Compound & Case & Functional & Remark & Gibbs free energy change from the isolated reactants to the second transition state (hydrogen transfer) at 25 °C [kJ/mol] \\
\hline
the aqueous cleavage of the Si-N bond of Si(CH3)2(NH2)-NHSiH3 (a cluster model of SiCN) by HF with H3O⁺ & 3 further explicit waters, etchant at 1 mol/L, its parts already together, associative path & LC-ωPBE-D3(BJ)/SMD//B3LYP-D4 & this method missed its lab check; in ωB97M-V/SMD it lies below a neighboring minimum, so is no barrier from that side & -47.0 \\